DFT results

ordered Mg0.5Zn0.5O (space group R-3m, rhombohedral) by PBE+D3(BJ) (remark: doubtful: it includes the strain energy of another functional's geometry) -> formation enthalpy -2.08 eV/atom
LiSbS2 (space group C2/c, monoclinic) by PET-MAD-S 1.6+D3(BJ) (machine-learned potential) -> formation enthalpy -0.87 eV/atom